DFT results

Mg2YAsO6 (R3), 46% unlike-species pairs, R3 ordering by HSE06 => E_rel (reference: R3 ordering, 100% unlike pairs) -15.59 meV/atom